DFT results

r2SCAN gives the complex formed by a substitutional palladium atom and hydrogen in an interstitial position in Si-I (charge +1, Cs symmetry, local vibrational mode: the highest of 2, mainly a stretch of Pd-H) a ν_harm of 1550 cm^-1, a harmonic vibrational frequency (64-site supercell, single k-point) of 1487 cm^-1 and a harmonic frequency with the defect's H replaced by D of 1101 cm^-1. r2SCAN+rVV10 gives the band of the antisymmetric Si-Cl stretch of Cl bonded to Si (mixed with the skeletal bend at Si bonded to three Cl and O; 2 modes per cell) at the reacting site after the step Hf-O-H* + SiCl4 → Hf-O-SiCl3* + HCl (earlier: HfCl4 binds at O-H and loses Cl as HCl, then H2O replaces the grafted group's Cl with OH, releasing HCl (three times)) on hydroxylated α-cristobalite SiO2(101) (single silanols, 4.9 OH/nm²) (lateral cell size 1.6 nm²) (remark: such values missed their lab check in r2SCAN+rVV10; the product may have lower forms) an intensity-weighted harmonic frequency ΣI_iω_i/ΣI_i of 598 cm^-1 and an ω_harm (D in place of H) of 581 cm^-1.